Formula  Space group  System  Theory  Remark  Result
La<sub>3</sub>AlO(100) slab  No. 63  slab thickness = 5.7 Å  DFT-HSE06  -  D(E) averaged from about 0.2 eV below to about 0.2 eV above E<sub>F</sub> 0.631 states/eV per atom
CoRhAs2  P21/m  (010) surface, 5.3 Å film  r2SCAN+rVV10  doubtful  D(E) averaged from about 0.2 eV below to about 0.2 eV above E<sub>F</sub> 0.638 states/eV per atom
NbNi2Sn  -  (110) film, about 11 Å thick, with Ge for the outermost Sn  DFT-PBEsol  -  D(E) averaged from about 0.2 eV below to about 0.2 eV above E<sub>F</sub> 0.649 states/eV per atom
Ta<sub>5</sub>Ru<sub>6</sub>Cu(001) slab  No. 71  slab thickness = 13.1 Å  DFT-HSE06  doubtful  D(E) averaged from about 0.2 eV below to about 0.2 eV above E<sub>F</sub> 0.488 states/eV per atom
Cr4N  Fdd2  (010) surface, 9.2 Å film  DFT-HSE06  -  D(E) averaged from about 0.2 eV below to about 0.2 eV above E<sub>F</sub> 0.431 states/eV per atom
MnCu<sub>2</sub>In(110) slab  No. 225  slab thickness = 8.6 Å  DFT-PBEsol  -  D(E) averaged from about 0.2 eV below to about 0.2 eV above E<sub>F</sub> 0.489 states/eV per atom; largest atomic spin magnetic moment 3.949 μ_B
MgZr<sub>2</sub>As<sub>2</sub>  No. 127  -  SG4  -  D(E) averaged from about 0.2 eV below to about 0.2 eV above E<sub>F</sub> 0.529 states/eV per atom
RuIrCu  -  (101)-oriented film, ca. 10 Å thick, outermost copper exchanged for rhodium  DFT-r2SCAN  -  D(E) averaged from about 0.2 eV below to about 0.2 eV above E<sub>F</sub> 1.010 states/eV per atom
CaAgCuSi2  I-4m2  (100) surface, 4.1 Å film  r2SCAN+rVV10+SOC  -  D(E) averaged from about 0.2 eV below to about 0.2 eV above E<sub>F</sub> 0.573 states/eV per atom
Ga<sub>3</sub>PSb<sub>2</sub>  No. 156  -  DFT-PBEsol  -  D(E) averaged from about 0.2 eV below to about 0.2 eV above E<sub>F</sub> 0.051 states/eV per atom
Pd<sub>5</sub>Se<sub>4</sub>(001) slab  No. 14  slab thickness = 10.8 Å  vdW-DF2  -  D(E) averaged from about 0.2 eV below to about 0.2 eV above E<sub>F</sub> 0.426 states/eV per atom
Ir3InAl2  P4/mmm  (110) surface, 4.2 Å film  MS1  -  D(E) averaged from about 0.2 eV below to about 0.2 eV above E<sub>F</sub> 0.825 states/eV per atom
TiW3  R-3m  (0001) surface, 3.7 Å film  DFT-HSE06  doubtful  D(E) averaged from about 0.2 eV below to about 0.2 eV above E<sub>F</sub> 0.670 states/eV per atom
Pt5Al  P4/mmm  (101) surface, 10.8 Å film  DFT-HSE06  -  D(E) averaged from about 0.2 eV below to about 0.2 eV above E<sub>F</sub> 0.588 states/eV per atom
AuSn<sub>2</sub>Bi(11-20) slab  No. 166  slab thickness = 8.5 Å  DFT-PBEsol  doubtful  D(E) averaged from about 0.2 eV below to about 0.2 eV above E<sub>F</sub> 0.509 states/eV per atom
V2Se  P4/nmm  sheet, 1 layer  TM  -  D(E) averaged from about 0.2 eV below to about 0.2 eV above E<sub>F</sub> 0.855 states/eV per atom
LaTiO3  C2/m  (100) surface, 13.1 Å film  DFT-r2SCAN  -  D(E) averaged from about 0.2 eV below to about 0.2 eV above E<sub>F</sub> 0.219 states/eV per atom
CrNi<sub>4</sub>  No. 87  -  r2SCAN+SOC  -  D(E) averaged from about 0.2 eV below to about 0.2 eV above E<sub>F</sub> 1.189 states/eV per atom
Zr2O  P-3m1  -  MS-PBEl  -  D(E) averaged from about 0.2 eV below to about 0.2 eV above E<sub>F</sub> 0.302 states/eV per atom; mean carrier speed at the Fermi energy 5.386 10⁵ m/s
HfWO<sub>4</sub>(100) slab  No. 109  slab thickness = 10.2 Å  DFT-PBEsol  -  D(E) averaged from about 0.2 eV below to about 0.2 eV above E<sub>F</sub> 0.292 states/eV per atom
Ta3Cr  P4/mmm  (110) surface, 8.9 Å film  DFT-PBEsol  -  D(E) averaged from about 0.2 eV below to about 0.2 eV above E<sub>F</sub> 1.056 states/eV per atom
Sc3SiSe2  Immm  (010) surface, 10.8 Å film  r2SCAN+D3(BJ)-ATM+SOC  -  D(E) averaged from about 0.2 eV below to about 0.2 eV above E<sub>F</sub> 0.291 states/eV per atom
TlCuF<sub>3</sub>(100) slab  No. 140  slab thickness = 5.9 Å  r2SCAN+rVV10+SOC  doubtful  D(E) averaged from about 0.2 eV below to about 0.2 eV above E<sub>F</sub> 0.237 states/eV per atom
Pd<sub>8</sub>CuIn<sub>2</sub>  -  (100)-oriented film, thickness: approx. 13 Å, indexing: ordered cell, substitution: Sn for outermost In  SG4  doubtful  D(E) averaged from about 0.2 eV below to about 0.2 eV above E<sub>F</sub> 0.590 states/eV per atom
Sc<sub>6</sub>SiSe<sub>5</sub>(010) slab  No. 12  slab thickness = 11.5 Å  DFT (LDA)  -  D(E) averaged from about 0.2 eV below to about 0.2 eV above E<sub>F</sub> 0.627 states/eV per atom
BaAgSn(100) slab  No. 129  slab thickness = 4.9 Å  DFT-HSE06  doubtful  D(E) averaged from about 0.2 eV below to about 0.2 eV above E<sub>F</sub> 0.373 states/eV per atom
Sr3In4Ge2  C2/m  (010) surface, 6.9 Å film  WC  -  D(E) averaged from about 0.2 eV below to about 0.2 eV above E<sub>F</sub> 0.459 states/eV per atom
TaSnSe2  P-6m2  (11-20) surface, 10.2 Å film  DFT-r2SCAN  doubtful  D(E) averaged from about 0.2 eV below to about 0.2 eV above E<sub>F</sub> 0.404 states/eV per atom
Sc<sub>5</sub>Si<sub>2</sub>Te<sub>2</sub>(110) slab  No. 64  slab thickness = 12.9 Å  DFT-r2SCAN  -  D(E) averaged from about 0.2 eV below to about 0.2 eV above E<sub>F</sub> 0.957 states/eV per atom
IrRhZn<sub>4</sub>Si<sub>2</sub>  No. 187  -  DFT (LDA)  -  D(E) averaged from about 0.2 eV below to about 0.2 eV above E<sub>F</sub> 0.180 states/eV per atom
Ba8Pt3Pd2  C2/m  (110) surface, 22.9 Å film  DFT-HSE06  -  D(E) averaged from about 0.2 eV below to about 0.2 eV above E<sub>F</sub> 0.418 states/eV per atom
BaAuGa<sub>2</sub>  No. 166  -  DFT-PBEsol  -  D(E) averaged from about 0.2 eV below to about 0.2 eV above E<sub>F</sub> 0.682 states/eV per atom; mean carrier speed at the Fermi energy 4.665 10⁵ m/s